DFT results

## ZrSnO4 (I4_1/amd, tetragonal)
DFT (PBE) results
unit-cell edge length a: 6.857 Å
c-axis lattice parameter: 6.893 Å
crystal density: 5.614 g cm⁻³
average nearest-neighbor distance: 1.990 Å
shortest interatomic distance: 1.961 Å

## K4HgPAs (R3m)
DFT (PBEsol) results
unit-cell edge length a: 5.644 Å
c-axis lattice parameter: 27.25 Å

## hexagonal WSi2 (P6_222, hexagonal), In_Si center, sublattice concentration 1/18
DFT (PBE) results
unit-cell edge length a: 4.672 Å
c-axis lattice parameter: 6.654 Å
average bond length at the dopant site (10 nearest neighbors): 2.730 Å
relative change in volume per atom: 2.624 %

## scheelite-type SrMoO4 (I41/a), W substituting for Mo, 1 in 4
DFT (PBE) results
unit-cell edge length a: 5.477 Å
c-axis lattice parameter: 12.18 Å
average bond length at the dopant site (4 nearest neighbors): 1.806 Å
relative change in volume per atom: 0.162 %

## Ni3O4 (Fd-3m, cubic), Mn_Ni center (4-fold site), sublattice concentration 1/12
DFT (PBEsol) results
remark: doubtful
unit-cell edge length a: 8.056 Å
average bond length at the dopant site (4 nearest neighbors): 1.879 Å
relative change in volume per atom: 1.497 %

## CoNiCu2Al6 (P3m1, trigonal)
DFT (PBEsol) results
unit-cell edge length a: 4.042 Å
c-axis lattice parameter: 9.815 Å

## InTe, (110) slab, with a thickness of about 13 Å
DFT (PBEsol) results
unit-cell edge length a: 4.347 Å
b-axis lattice constant: 6.148 Å
average nearest-neighbor distance: 3.009 Å
out-of-plane distance between the outermost atoms: 11.04 Å

## RhIrO4 (Cmmm, orthorhombic)
DFT (PBEsol) results
unit-cell edge length a: 6.297 Å
b-axis lattice constant: 6.351 Å
c-axis lattice parameter: 3.117 Å